- Ca2HfNbAs4 (space group P2/m, monoclinic): r2SCAN average interband ε₂ between 800 and 2500 nm 14
- Sr2Pd5Au12 (space group R-3m): r2SCAN average interband ε₂ between 800 and 2500 nm 26